| Formula | Space group | Method | Remark | net spin moment [μB/atom] |
|---|---|---|---|---|
| GaLiSe2 | #122 | r²SCAN+rVV10 | - | 0.00 |
| Ga2Sr3O6 | #60 | DFT (r2SCAN) | - | 0.00 |
| CuPbF6 | #2 | r²SCAN+U | - | 0.00 |
| Dy2Se3 | #62 | HSE06+D3 | 4f moments left out | 0.00 |
| Mg2SrSb2 | #164 | DFT (r2SCAN) | - | 0.00 |
| CuP3O9 | P212121 | r²SCAN+U | - | 0.15 |
| VTi2Ge2 | #127 | DFT (r2SCAN) | - | 0.00 |
| ZrBaTe3 | #62 | DFT (r2SCAN) | - | 0.00 |
| CdLa2Ge3 | #62 | DFT (r2SCAN) | - | 0.00 |
| La2GeP | Cmcm | DFT (r2SCAN) | - | 0.00 |
| Zn5Dy4Ca | #123 | DFT (r2SCAN) | 4f moments left out | 0.00 |
| Sc2SiS | #166 | r²SCAN+rVV10 | - | 0.00 |
| VYB4 | #55 | DFT (r2SCAN) | - | 0.00 |
| VTi2O5 | #63 | DFT (r2SCAN) | - | 0.00 |
| α-BaZrP2O8 | - | r²SCAN+rVV10 | - | 0.00 |
| γ-GaSe | #160 | HSE06+D3 | - | 0.00 |
| Li2CaBr4 | C2/m | DFT (r2SCAN) | - | 0.00 |
| Ga5Zr3 | #63 | revTPSS | - | 0.00 |
| Nb3Bi2Sr3O14 | #2 | DFT (r2SCAN) | the magnetic order is undecided | 0.05 |
| GaSc3S | #62 | DFT (r2SCAN) | the magnetic order is undecided | 0.14 |
| AgYSrS3 | #12 | r²SCAN+rVV10 | - | 0.00 |
| VHfBr6 | #162 | r²SCAN+U | - | 0.00 |
| double perovskite MgLa2GeO6 | - | DFT (r2SCAN) | - | 0.00 |
| PbMg2N | #164 | DFT (r2SCAN) | the magnetic order is undecided | 0.05 |